DFT results

formula	symmetry	functional	calculated E_gap [eV]
HfTe	P-6m2	PBEsol	0.00
RbLaTiO₄ (rubidium lanthanum titanium oxide)	I4mm	PBEsol	2.50